First-principles data

Q: What does RPBE//r2SCAN+rVV10 give for the reaction Si-H* + SiH2(NEt2)2 → Si-NEt2* + SiH3(NEt2) (ligand's swap with surface hydrogen) on Si(100)-(2×1), with one H on each dimer atom (1.18 nm² cell) (remark: not checked against measurements)?
A: The adsorption energy E$_{ads}$ of the reactant (negative = exothermic) is 0.50 eV, the energy of the separated products relative to the separated reactants is 0.54 eV, the ΔE (separated reactants → adsorbed products, before desorption) is 0.79 eV and the gaseous product desorption energy is -0.25 eV.

Task: estimate the RPBE//r2SCAN+rVV10 result for the reaction O-W(NtBu)2(NMe2)* + OH → O-W(NtBu)2(OH)* + NMe2 (ligand's substitution by a radical; following O-H* + W(NtBu)2(NMe2)2 → O-W(NtBu)2(NMe2)* + HNMe2; the grafted W is bonded to one O of the surface) on α-cristobalite SiO2(101) with 4.9 single silanols per nm² (1.63 nm² cell) (remark: not checked against measurements; the surface has already gained unpaired spins).
Answer: E$_{ads}$ before reaction (negative = bound) -0.98 eV